First-principles data

With HSE06 hybrid DFT, we obtain for a nearest-neighbor B_Si–Cuᵢ pair in α-quartz silica (charge +1, spin 1/2, about C1 symmetry, nucleus: O with 2 Si at 1.65 to 1.66 Å, 2.44 Å from the atom with the most spin) a spin-up minus spin-down p occupation in the atom's PAW sphere of 0.027 electrons.